DFT results

[BEEF-vdW + harmonic transition-state theory on rescaled rev-vdW-DF2 geometries and vibrations] inward diffusion of H at the ferromagnetic Ni(111) surface, from the most stable adsorbed state of H to its most stable absorbed state at depth ≤ 2.15 Å, at 2.1 atoms/nm², tunneling ignored: log10 of the rate constant in s⁻¹ (200 °C) = 4.7, log10 of the rate constant in s⁻¹ (300 °C) = 6.2, log10 of the rate constant in s⁻¹ (400 °C) = 7.2
[r2SCAN] lithium niobate (R3c, rhombohedral), LiNbO3-type phase, under pure shear stress on (0001) along [2-1-10]: true shear stress (at 14.8% shear strain) = 7.16 GPa, true shear stress (at 15.8% shear strain) = 7.12 GPa, true shear stress (at 17.5% shear strain) = 6.81 GPa